With HSE06 hybrid DFT, we obtain for DyAlWO$_{6}$ (space group Pna2$_{1}$) (remark: 4f levels left out) a calculated least direct gap of 4.91 eV.
With HSE06 hybrid DFT, we obtain for W$_{2}$AsTe$_{4}$ (space group P-3m1) a calculated least direct gap of 1.37 eV.
With HSE06 hybrid DFT, we obtain for Na$_{2}$CaTa$_{2}$Nb$_{2}$O$_{8}$ (space group Amm2) a calculated least direct gap of 2.42 eV.
With HSE06 hybrid DFT, we obtain for Be2B3C2N7 (space group P1) a calculated least direct gap of 3.40 eV.
With HSE06 hybrid DFT, we obtain for LiWSbO$_{6}$ (space group Pbcn) a calculated least direct gap of 3.27 eV.
With HSE06 hybrid DFT, we obtain for chalcopyrite BeSnAs$_{2}$ a calculated least direct gap of 1.54 eV.
With HSE06 hybrid DFT, we obtain for GeO2 (space group I41/amd) a calculated least direct gap of 5.16 eV. Measurements on GeO2 (rutile, P42/mnm) find a band gap of 4.68 eV.
Calculations on HgAsP (space group R3m) with HSE06 hybrid DFT yield a calculated least direct gap of 1.57 eV.
Calculations on Ag2ZnSiTe4 (space group Pmn21) with HSE06 hybrid DFT yield a calculated least direct gap of 1.08 eV.
With HSE06 hybrid DFT, we obtain for LiBiSe$_{2}$ (space group R-3m) a calculated least direct gap of 1.54 eV.
Calculations on ordered Mg$_{0.75}$Cd$_{0.25}$S (space group R-3m) with HSE06 hybrid DFT yield a calculated least direct gap of 3.33 eV.
Calculations on NaLiPdH$_{6}$ (space group F-43m) with HSE06 hybrid DFT yield a calculated least direct gap of 4.71 eV.